| Compound | System | Theory | Remark | Mean I-Si ICOHP (added I bonded to 1 Si) [eV] | Mean I-Si bond order ICOBI (added I bonded to 1 Si) |
|---|---|---|---|---|---|
| Si(100)-(2×1), with one H on each dimer atom, after replacing 5.1 H per nm² by I | 1.18 nm² cell | r2SCAN+rVV10 | from a provisional projection | -5.51 | 0.97 |